Compound	Space group	Case	Theory	Remark	Volume change per La atom (from the pure host) [Å³]
Cu	Fm$\bar{3}$m, cubic	ordered La-for-Cu substitution (1 per 16 Cu sites), neutral Cu15La cell of symmetry Im-3m	r2SCAN	good to about 1 Å³	24.1